{"formula": "OH-terminated m-ZrO2(-111) (4.5 bridging OH nm⁻²)", "case": "surface Zr atom (bonded to 7 O; 1.6 Å below the adsorbate-free surface's top heavy atom) beside reacted H2S (split into SH (on Zr) and H (on O)), surface concentration Γ = 0.75 nm⁻²", "xc": "r2SCAN ΔSCF on r2SCAN+rVV10 geometries", "remark": "its lab check passed, but had no case like this; other products may be lower; less sure for a transition metal in a compound", "XPS chemical shift of Zr 3d5/2 from the substrate component [eV]": -0.21, "initial-state contribution to the substrate-referenced zirconium 3d5/2 binding-energy shift [eV]": -0.34, "core-hole screening contribution to the Zr 3d5/2 BE shift relative to the substrate signal [eV]": 0.13}